tetragonal magnesium zinc sulfide (MgZnS$_2$) (I-42d, tetragonal), (102) surface plane / r2SCAN / ionization energy 6.53 eV